First-principles data

Al₇Mg₂Ca₃, (100) film, around 14 Å in thickness, indices relative to the ordered structure's axes, outermost Al exchanged for Ga by SCAN+rVV10 (remark: doubtful: a label or description may not fit the structure that was computed) → vacuum work function 3.5 eV
InAlSrGe₂O₈ (space group P3) by rev-vdW-DF2 (remark: doubtful: it includes the strain energy of another functional's geometry) → formation energy -2.2 eV per atom
Zn₂SiF₈ (space group C2/m) by r2SCAN → electron effective mass m* 0.52 m0
W₁₃Ta₃ (space group Amm2) by MACE-MPA-0 (machine-learned potential) → volume 16 A^3/atom
Rh6Bi3Te8Se (space group P1), middle pair by HSE06 → calculated HOMO-LUMO gap 0.133 eV
(100)-oriented AuPd₂Zr surface (space group I4/mmm), 8.1 Å thick layer by PBEsol → vacuum work function 4.4 eV
D024 Pd₃Ti (space group P6₃/mmc) by HISS (remark: doubtful: the average over energy may be far from the value at the Fermi level itself, and can even change the other way) → electronic density of states near the Fermi level (within about 0.4 eV) 0.226 states/eV per atom
Al₃PAs₂ (space group C2), neutral vacancy on the P sublattice (V(P)), 48-atom cell, μi = μi(pure element) by PBEsol+D3(BJ) (remark: doubtful: it includes the strain energy of another functional's geometry) → formation enthalpy 4.3 eV